Calculations on tetragonal ZrRu3Al2 intermetallic in P4/mmm, tetragonal with DFT (r2SCAN) yield a real part ε1 of the complex permittivity for 633 nm light of 6.7 and an ε″(633 nm) of 13.

Calculations on tetragonal iron(II) selenide with r²SCAN+rVV10 yield an energy above the ground-state hull of 0.0 meV atom⁻¹, a cohesive energy Ec of 4.20 eV atom⁻¹ and a density of 5.33 g/cm³. When FeSe (P4/nmm) is measured, the cohesive energy is 707 kJ/mol (heats of formation) and the density is 6.78 g/cm³.

With DFT (r2SCAN), we obtain for Mg8Zn2Ga3 in Cmmm a ħω_p (intraband, unscreened) of 4.99 eV, a minimum principal-axis bare plasma energy ħω_p,min of 4.42 eV, an energy of the lowest plasmon mode of 11.83 eV, a LSPR quality factor −ε′/ε″ (λ = 633 nm) of 0.75, a solar energy absorption of an opaque layer of 26 % and a daylight transmittance of a 10 nm film of 20 %.

With DFT (r2SCAN), we obtain for tetragonal Y4Ru3In intermetallic in P4/mmm, tetragonal a bare plasma frequency ωpl of 4.35 eV, a √⟨v_F²⟩ of 5.41 ×10⁵ m/s, an electrical resistivity times electron MFP of 15.0 ×10⁻¹⁶ Ω m², a lowest plasma frequency ωp of 4.19 eV, a largest principal plasma frequency of 4.66 eV and a ρ × λ (best axis) of 13.7 ×10⁻¹⁶ Ω m².

With DFT (r2SCAN), we obtain for orthorhombic Sc2Ru3Sn intermetallic in Cmmm, orthorhombic an elastic tensor component C44 of 82.4 GPa, an elastic tensor component C55 of 68.7 GPa and an elastic tensor component C66 of 92.6 GPa.

With DFT (r2SCAN), we obtain for trigonal yttrium iridium oxide YIr2O6 in P-31m, trigonal a band-gap shift per unit pressure of -0.7 meV/GPa, a computed band-gap deformation potential dE_g/d ln V of 0.11 eV, a computed V(∂Eg^dir/∂V) of -0.82 eV, a d(log moment)/d(log volume) of 0.30 and a B of 157 GPa.

With DFT (r2SCAN), we obtain for Ruddlesden-Popper SrGd2Al2O7 an electron effective mass of 1.40 m_e.

With DFT (r2SCAN), we obtain for Sr2ScPt4Al3 in P-4m2 an absolute value of eQV_zz/h at the scandium nucleus of 15.6 MHz and a highest Sc NQR frequency of 3.33 MHz.

Calculations on CsLiBeH4 in P21/m with DFT (r2SCAN) yield an electron effective mass of 0.80 m_e.

Calculations on CaMn(PO4)2 in C2/m with r²SCAN+U yield a band-gap shift per unit pressure of 45.6 meV/GPa, a computed band-gap deformation potential dE_g/d ln V of -3.55 eV, a computed V(∂Eg^dir/∂V) of -3.55 eV, a d(log moment)/d(log volume) of 0.27 and a B of 77.9 GPa.

Calculations on tetragonal Y2Pt3AgSn4 intermetallic in P-4m2, tetragonal with DFT (r2SCAN) yield a n(Y 4d) per atom summed over filled states of 2.0, a normalized first moment of the occupied Y 4d projected density of states about EF of -2.24 eV, a n(Pt 5d) per atom summed over filled states of 9.1, a normalized first moment of the occupied Pt 5d projected density of states about EF of -3.70 eV, a n(Ag 4d) per atom summed over filled states of 9.8 and a normalized first moment of the occupied Ag 4d projected density of states about EF of -5.44 eV.

With DFT (r2SCAN), we obtain for orthorhombic TlVO2(TeO3) in Pna21, orthorhombic a density-of-states mass of conduction electrons of 17 m_e, a conduction band effective density of states Nc at 300 K of 1.7e+21 cm⁻³, a gap to the next-higher conduction band of 0.00 eV, a mh* of 4.2 m_e, a valence-band density-of-states effective mass of 5.7 m_e and an effective valence band density of states (300 K) of 3.4e+20 cm⁻³.